Crystal	Symmetry	System	Method	Shear modulus [GPa]	Young's modulus [GPa]	observed
rhombohedral KPaAs2	R-3m	-	r2SCAN meta-GGA	25	63	-
orthorhombic Th2Si3	Imm2	-	r2SCAN meta-GGA	46	118	-
Mg2SnGeN4	Pmn21	-	r2SCAN meta-GGA	78	198	-
Sr2MnSn2O8	C2/m	-	r2SCAN+U	50	131	-
Mg2ScSbO6	R3	-	r2SCAN meta-GGA	84	215	-
hexagonal TmMn6InSn5	P-6m2	-	r2SCAN meta-GGA	49	119	-
tetragonal LiAlGeS4	I-4	-	r2SCAN meta-GGA	19	47	-
B2 IrAl	-	-	r2SCAN meta-GGA	131	335	-
monoclinic LiBH3	P2_1/c	-	r2SCAN+rVV10	18	45	-
beta-Mo2N	-	-	r2SCAN meta-GGA	92	252	Mo2N (fcc, Fm-3m): Young's modulus = 401 GPa (film, nanoindentation)
tetragonal ordered ScIn0.5Al0.5	P4/mmm	-	r2SCAN meta-GGA	43	109	-
orthorhombic Cu2NiTeO6	I2_12_12_1	-	r2SCAN+U	66	174	-
NaPt4Si3	P4/mmm	-	r2SCAN meta-GGA	52	140	-
orthorhombic Th2RuSi3	Imm2	-	r2SCAN meta-GGA	54	143	-
KNi2S2	I4/mmm	-	r2SCAN meta-GGA	30	75	-
tetragonal ScTiGe	I4/mmm	no spin	r2SCAN meta-GGA	54.3	138	-